Simulation summary

formula  system  theory  remark  isotropic hyperfine parameter a for In-115 [MHz]  principal ¹¹⁵In hyperfine coupling constant of least magnitude [MHz]  intermediate-magnitude principal value of the ¹¹⁵In hyperfine tensor [MHz]  ¹¹⁵In A-tensor principal value (largest by absolute value) [MHz]
amorphous InGaZnO$_4$  In atom (neighbours O at 2.05, 2.07, 2.16 and 2.18 Å; nearest metal Ga at 3.03 Å; 2.17 Å from the defect) at an O vacancy (charge +1; the missing O was bonded to 1 In, 1 Ga and 1 Zn; nearest metals Ga at 1.7 Å, Zn at 2.1 Å, In at 2.2 Å, Zn at 2.8 Å and Zn at 3.0 Å)  r2SCAN  not checked against measurements; a learned potential made the glass; this method's Ga and In couplings were 30 to 70% too small in two measured radicals; the isotropic part lacks core polarization; this form is never the stable one in HSE06  337  313  320  379